First-principles data

DD-RSH-CAM gives Pt on In's site in InAl3As4 (P-43m) (an ordered alloy) a luminescence band width at 300 K for capture of a hole by the defect with charge -1 of 0.29 eV.